Simulation summary

optB86b-vdW run on PdTeSe [P3m1] finished: ρ = 7.84 g/cm³, energy above the lowest-energy combination of other phases = -7 meV atom⁻¹, DOS(E_F) = 0.47 per eV per atom
DFT-r2SCAN run on beta-Ti3Au, no spin finished: ρ = 8.61 g/cm³, cohesive energy of the solid = 4.75 eV atom⁻¹, DOS(E_F) = 0.859 per eV per atom